{"formula": "In2O3 with an amorphous structure", "case": "O atom (bonded to 4 In at 2.11 to 2.33 Å), defect-free, melt-quenched sample 6", "xc": "LAK on r2SCAN geometries", "remark": "such values missed their lab check; a learned potential made the glass", "¹⁷O quadrupolar coupling constant C_Q [MHz]": 1.53}
{"formula": "a-InGaO (In:Ga = 2:1)", "case": "O atom (bonded to 3 In and 1 Ga; 3.33 Å from the defect) at interstitial H (charge -1; as H on metal; nearest metals Ga at 1.7 Å, In at 1.9 Å, Ga at 3.0 Å, In at 3.2 Å and In at 3.4 Å)", "xc": "HSE06 on r2SCAN geometries", "remark": "such values missed their lab check; a learned potential made the glass; the structure isn't a minimum in HSE06; usually not the lowest form at this charge", "¹⁷O quadrupolar coupling constant C_Q [MHz]": -2.09}
{"formula": "Ga2O3 with an amorphous structure", "case": "O atom (bonded to 3 Ga; 2.36 Å from the defect) at an O vacancy with one H 2.6 Å away (charge -1; as H on metal; the missing O was bonded to 4 Ga; the metals nearest to the vacant site are Ga at 1.5 Å, Ga at 1.8 Å, Ga at 2.3 Å, Ga at 2.3 Å and Ga at 3.3 Å)", "xc": "LAK on r2SCAN geometries", "remark": "such values missed their lab check; a learned potential made the glass; metals trap two of the electrons", "¹⁷O quadrupolar coupling constant C_Q [MHz]": 4.08}
{"formula": "amorphous In-Ga oxide (In:Ga = 1:5)", "case": "O atom (bonded to 1 In and 2 Ga at 1.80 to 2.18 Å) (the highest in coupling of 3 such), defect-free, quenched sample 4", "xc": "LAK on r2SCAN geometries", "remark": "such values missed their lab check; a learned potential made the glass", "¹⁷O quadrupolar coupling constant C_Q [MHz]": 4.83}
{"formula": "amorphous indium gallium zinc oxide with an atomic ratio of In:Ga:Zn = 1:4:1", "case": "O atom (bonded to 1 In, 1 Ga and 1 Zn; 2.80 Å from the defect) at interstitial H (charge -1; as H on metal; nearest metals In at 1.9 Å, In at 2.1 Å, Ga at 2.8 Å, In at 3.0 Å and Ga at 3.0 Å)", "xc": "HSE06 on r2SCAN geometries", "remark": "such values missed their lab check; a learned potential made the glass; usually not the lowest form at this charge", "¹⁷O quadrupolar coupling constant C_Q [MHz]": 5.09}
{"formula": "a-GaZnO (Ga:Zn = 5:1)", "case": "O atom (bonded to 3 Ga; 2.61 Å from the defect) at interstitial H (charge -1; as H on metal; nearest metals Ga at 1.6 Å, Ga at 1.7 Å, Ga at 2.8 Å, Ga at 3.0 Å and Ga at 3.1 Å)", "xc": "LAK on r2SCAN geometries", "remark": "such values missed their lab check; a learned potential made the glass; usually not the lowest form at this charge", "¹⁷O quadrupolar coupling constant C_Q [MHz]": 5.27}
{"formula": "amorphous indium gallium zinc oxide with an atomic ratio of In:Ga:Zn = 2:3:1", "case": "O atom (bonded to 1 In and 2 Ga; 3.63 Å from the defect) at interstitial H (charge -1; as a hydroxyl; nearest metals Zn at 2.2 Å, In at 2.4 Å, In at 2.6 Å, In at 2.8 Å and Ga at 3.3 Å)", "xc": "LAK on r2SCAN geometries", "remark": "such values missed their lab check; a learned potential made the glass; metals trap two of the electrons, and in HSE06 such forms are almost never as stable as charge +1", "¹⁷O quadrupolar coupling constant C_Q [MHz]": 5.31}
{"formula": "amorphous indium gallium zinc oxide with an atomic ratio of In:Ga:Zn = 2:1:2", "case": "O atom (bonded to 1 In, 1 Ga and 1 Zn; 2.99 Å from the defect) at two interstitial H from a split H2 (charge 0; as one H on metal and a hydroxyl; the metals nearest to either H are Zn at 1.6 Å, In at 2.7 Å, In at 2.8 Å, Zn at 2.8 Å and In at 3.1 Å)", "xc": "r2SCAN meta-GGA", "remark": "such values missed their lab check; a learned potential made the glass", "¹⁷O quadrupolar coupling constant C_Q [MHz]": 4.77, "electric-field-gradient (EFG) asymmetry η": 0.54}
{"formula": "amorphous indium gallium zinc oxide with an atomic ratio of In:Ga:Zn = 3:1:2", "case": "O atom (bonded to 3 In and 1 Ga; 3.22 Å from the defect) at an O vacancy holding two H (charge +2; as one H on metal and a hydroxyl; the missing O was bonded to 1 In and 2 Zn; nearest metals Zn at 1.9 Å, Zn at 2.0 Å, In at 2.1 Å, In at 3.3 Å and Ga at 3.4 Å)", "xc": "HSE06 on r2SCAN geometries", "remark": "such values missed their lab check; a learned potential made the glass; the sign means little, as η is near 1", "¹⁷O quadrupolar coupling constant C_Q [MHz]": 2.67}
{"formula": "a-GaZnO (Ga:Zn = 1:1)", "case": "O atom (bonded to 1 Ga and 3 Zn; 2.84 Å from the defect) at an O vacancy (charge 0; the missing O was bonded to 1 Ga and 2 Zn; nearest metals Ga at 1.5 Å, Zn at 1.8 Å, Zn at 2.1 Å, Ga at 2.8 Å and Ga at 3.3 Å)", "xc": "LAK on r2SCAN geometries", "remark": "such values missed their lab check; a learned potential made the glass", "¹⁷O quadrupolar coupling constant C_Q [MHz]": 3.23}
{"formula": "amorphous indium gallium zinc oxide with an atomic ratio of In:Ga:Zn = 3:1:1", "case": "O atom (bonded to 4 In; 3.18 Å from the defect) at an O vacancy with one H 2.8 Å away (charge -1; as H on metal; the missing O was bonded to 3 In; the metals nearest to the vacant site are In at 1.6 Å, In at 1.8 Å, In at 2.3 Å, In at 3.2 Å and Ga at 3.6 Å)", "xc": "r2SCAN meta-GGA", "remark": "such values missed their lab check; a learned potential made the glass; it may ionize in a larger cell; metals trap two of the electrons, and in HSE06 such forms are almost never as stable as charge +1", "¹⁷O quadrupolar coupling constant C_Q [MHz]": 1.68, "electric-field-gradient (EFG) asymmetry η": 0.24}
{"formula": "amorphous indium gallium zinc oxide with an atomic ratio of In:Ga:Zn = 1:3:2", "case": "O atom (bonded to 2 Ga and 1 Zn; 3.53 Å from the defect) at an O vacancy (charge 0; the missing O was bonded to 1 In, 2 Ga and 1 Zn; nearest metals In at 1.6 Å, Ga at 2.0 Å, Zn at 2.1 Å, Ga at 2.2 Å and Zn at 3.6 Å)", "xc": "LAK on r2SCAN geometries", "remark": "such values missed their lab check; a learned potential made the glass", "¹⁷O quadrupolar coupling constant C_Q [MHz]": 5.44}